Simulation summary

Q: What does DFT-r2SCAN give for Sn$_2$PdNi$_2$ (space group P3m1, trigonal) (+1.5% biaxial strain in the (0001) plane)?
A: The density of states within about 0.2 eV of the Fermi level is 0.438 states/eV per atom, the energy relative to the unstrained cell is 6.461 meV/atom and the mean in-plane stress, positive in tension is 4.285 GPa.

Q: What does DFT (LDA) give for Pt$_4$Mg$_2$B (space group Cmmm, orthorhombic) (-3% biaxial strain in the (001) plane, other dimensions held)?
A: The density of states within about 0.2 eV of the Fermi level is 0.291 states/eV per atom.

Task: estimate the N12 result for Sn$_2$TiZrSe$_2$ (space group P4mm, tetragonal) (at 1 GPa).
Answer: density of states within about 0.2 eV of the Fermi level 0.425 states/eV per atom

Q: What does DFT-r2SCAN give for Al$_2$Ti (space group Pmmn, orthorhombic) (+1.5% biaxial strain in the (001) plane)?
A: The density of states within about 0.2 eV of the Fermi level is 0.613 states/eV per atom, the energy relative to the unstrained cell is 4.211 meV/atom and the mean in-plane stress, positive in tension is 2.889 GPa.

Q: What does DFT-HSE06 give for NbNi2 (space group I4/mmm)?
A: The density of states within about 0.2 eV of the Fermi level is 0.347 states/eV per atom, the mean Fermi velocity is 5.317 10⁵ m/s, the shear modulus (Hill average) is 84.36 GPa, the Young's modulus (Hill average) is 224.5 GPa, the elastic constant C11 is 298.4 GPa and the elastic constant C12 is 211.3 GPa.

Q: What does DFT-r2SCAN give for Mo$_3$Sb (space group Pm$\bar{3}$n, cubic) (+3% biaxial strain in the (001) plane)?
A: The density of states within about 0.2 eV of the Fermi level is 0.697 states/eV per atom, the energy relative to the unstrained cell is 37.96 meV/atom and the mean in-plane stress, positive in tension is 11.72 GPa.

Task: estimate the DFT-r2SCAN result for NiPd3InBi (space group P3m1) (on the lattice of NiCu3InBi).
Answer: density of states within about 0.2 eV of the Fermi level 0.392 states/eV per atom

Task: estimate the DFT-r2SCAN result for Al$_4$FeTi$_3$ (space group P4/mmm, tetragonal) (on the lattice of Mn3FeAl4).
Answer: density of states within about 0.2 eV of the Fermi level 0.718 states/eV per atom

Q: What does r²SCAN+rVV10 give for MnB4 (space group Pnnm) (+1.5% uniaxial strain along [100])?
A: The density of states within about 0.2 eV of the Fermi level is 0.117 states/eV per atom, the spin polarisation near the Fermi level is -20.37 % and the largest spin moment on one atom is 0.703 μB.

Q: What does PBEsol+SOC give for Pt$_2$Nb$_3$ (space group P6$_3$/mmc, hexagonal)?
A: The density of states within about 0.2 eV of the Fermi level is 0.952 states/eV per atom.

Task: estimate the rev-vdW-DF2 result for TaPtSe3Te (space group Cm) (+2% biaxial strain in the (100) plane, other dimensions held).
Answer: density of states within about 0.2 eV of the Fermi level 0.583 states/eV per atom, energy relative to the unstrained cell 7.950 meV/atom and mean in-plane stress, positive in tension 2.620 GPa

Task: estimate the DFT-r2SCAN result for Pd$_2$NbZrSi$_4$ (space group Pm, monoclinic).
Answer: density of states within about 0.2 eV of the Fermi level 0.324 states/eV per atom

Q: What does DFT-PBEsol give for CoNi$_7$ (space group R$\bar{3}$m, rhombohedral)?
A: The density of states within about 0.2 eV of the Fermi level is 1.512 states/eV per atom, the spin polarisation near the Fermi level is -67.73 % and the largest spin moment on one atom is 1.893 μB.

Q: What does DFT-r2SCAN give for Al$_4$IrCaSi$_2$ (space group P4/mmm, tetragonal) (+2.4% shear strain between [100] and [001])?
A: The density of states within about 0.2 eV of the Fermi level is 0.185 states/eV per atom, the energy relative to the unstrained cell is 2.056 meV/atom and the shear stress is 1.514 GPa.

Task: estimate the DFT-r2SCAN result for Sc$_4$PTe$_4$ (space group I4/m, tetragonal).
Answer: density of states within about 0.2 eV of the Fermi level 0.452 states/eV per atom

Task: estimate the BEEF-vdW result for CuPdZr$_2$ (space group P4/mmm, tetragonal) (+1% uniaxial strain along [110]).
Answer: density of states within about 0.2 eV of the Fermi level 1.145 states/eV per atom, mean Fermi velocity 3.215 10⁵ m/s, energy relative to the unstrained cell 0.395 meV/atom and uniaxial stress, positive in tension 0.842 GPa

Task: estimate the LDA (VWN) result for GaAlNb$_6$ (space group Pm$\bar{3}$, cubic) (on the lattice of Nb6AlSn).
Answer: density of states within about 0.2 eV of the Fermi level 1.547 states/eV per atom

Task: estimate the LAK result for h-ZrRuP (space group P-62m) (-1% biaxial strain in the (11-20) plane) (remark: doubtful: the average over energy may be far from the value at the Fermi level itself, and can even change the other way).
Answer: density of states within about 0.2 eV of the Fermi level 0.585 states/eV per atom

Task: estimate the DFT-HSE06 result for C40 TiSi$_2$ (at 3 GPa).
Answer: density of states within about 0.2 eV of the Fermi level 0.302 states/eV per atom

Task: estimate the DFT-r2SCAN result for ZrWCrC (space group P-6m2) (on the lattice of ZrTaCrC).
Answer: density of states within about 0.2 eV of the Fermi level 1.021 states/eV per atom

Q: What does DFT-PBEsol give for Cr$_2$TiHf$_3$Si$_4$ (space group Amm2, orthorhombic) (+2% uniaxial strain along [100])?
A: The density of states within about 0.2 eV of the Fermi level is 0.547 states/eV per atom, the energy relative to the unstrained cell is 3.669 meV/atom and the uniaxial stress, positive in tension is 3.853 GPa.

Q: What does DFT-PBEsol give for Al$_6$AgPtRu$_2$ (space group Amm2, orthorhombic)?
A: The density of states within about 0.2 eV of the Fermi level is 0.155 states/eV per atom.

Q: What does DFT-PBEsol give for A15 AuTa$_3$ (+1.2% uniaxial strain along [110])?
A: The density of states within about 0.2 eV of the Fermi level is 1.456 states/eV per atom, the energy relative to the unstrained cell is 0.777 meV/atom and the uniaxial stress, positive in tension is 1.572 GPa.

Q: What does vdW-DF2 give for AlLiCu$_4$ (space group C2/m, monoclinic) (+1% uniaxial strain along [001])?
A: The density of states within about 0.2 eV of the Fermi level is 0.305 states/eV per atom, the energy relative to the unstrained cell is 0.266 meV/atom and the uniaxial stress, positive in tension is 0.591 GPa.

Q: What does PBEsol+SOC give for ZnLu$_2$Si (space group P4/mmm, tetragonal) (remark: doubtful)?
A: The density of states within about 0.2 eV of the Fermi level is 0.461 states/eV per atom.

Q: What does rev-vdW-DF2 give for WPtS2Se2 (space group Cm)?
A: The density of states within about 0.2 eV of the Fermi level is 0.558 states/eV per atom.

Task: estimate the DFT-HSE06 result for Mo$_5$WN$_3$ (space group P3m1, trigonal) (+1% biaxial strain in the (0001) plane).
Answer: density of states within about 0.2 eV of the Fermi level 0.390 states/eV per atom, energy relative to the unstrained cell 4.740 meV/atom and mean in-plane stress, positive in tension 6.302 GPa

Q: What does DFT-r2SCAN give for Pb$_4$AlLi$_3$La$_2$ (space group P$\bar{4}$m2, tetragonal)?
A: The density of states within about 0.2 eV of the Fermi level is 0.098 states/eV per atom.

Task: estimate the DFT-r2SCAN result for Mn$_5$Hf$_4$Y (space group P4/mmm, tetragonal).
Answer: density of states within about 0.2 eV of the Fermi level 0.970 states/eV per atom, spin polarisation near the Fermi level -67.73 % and largest spin moment on one atom 3.163 μB

Q: What does DFT-r2SCAN give for K$_3$O$_4$F (space group I4/mmm, tetragonal)?
A: The density of states within about 0.2 eV of the Fermi level is 1.268 states/eV per atom.

Q: What does DFT-PBEsol give for TiPt2Al4 (space group R-3m)?
A: The density of states within about 0.2 eV of the Fermi level is 0.579 states/eV per atom, the spin polarisation near the Fermi level is 54.24 % and the largest spin moment on one atom is 0.483 μB.

Task: estimate the r²SCAN-L result for Mg$_2$Hg$_2$S$_3$Te (space group P4mm, tetragonal).
Answer: density of states within about 0.2 eV of the Fermi level 0.169 states/eV per atom